DFT results

| compound | case | method | remark | ¹¹⁵In NQCC (C_Q) [MHz] |
|---|---|---|---|---|
| a-InGaZnO4 | In atom (bonded to 6 O; 3.95 Å from the defect) at interstitial H (charge -1; as H on metal; nearest metals Zn at 1.6 Å, Zn at 1.7 Å, In at 3.2 Å, In at 3.2 Å and Ga at 3.3 Å) | HSE06 on r2SCAN geometries | such values missed their lab check, which had only other elements; a learned potential made the glass; usually not the lowest form at this charge; the sign means little, as η is near 1 | 89 |